Simulation summary

At the DFT (LDA) level, the AbA BaB AcA BaB AbA polytype of 5-layer WS<sub>2</sub> (stacking listed bottom to top, anions in uppercase) (remark: not checked against measurements) shows an average electrostatic potential at the atoms of layer 2 relative to those of layer 1 (layers numbered from the bottom) of 12.2 mV, an average electrostatic potential at the atoms of layer 3 relative to those of layer 2 (layers numbered from the bottom) of -76.7 mV, an average electrostatic potential at the atoms of layer 4 relative to those of layer 3 (layers numbered from the bottom) of 76.7 mV and an average electrostatic potential at the atoms of layer 5 relative to those of layer 4 (layers numbered from the bottom) of -12.2 mV.
At the HSE06 on r²SCAN+rVV10 geometries level, a 6-layer stack of BN in Ab Bc Ca Ab Bc Ca stacking (sites lettered from the bottom, anions in capitals) (remark: not checked against measurements) shows an average electrostatic potential at the atoms of layer 2 relative to those of layer 1 (layers numbered from the bottom) of 134.6 mV, an average electrostatic potential at the atoms of layer 3 relative to those of layer 2 (layers numbered from the bottom) of 119.5 mV, an average electrostatic potential at the atoms of layer 4 relative to those of layer 3 (layers numbered from the bottom) of 118.2 mV, an average electrostatic potential at the atoms of layer 5 relative to those of layer 4 (layers numbered from the bottom) of 116.9 mV and an average electrostatic potential at the atoms of layer 6 relative to those of layer 5 (layers numbered from the bottom) of 90.6 mV.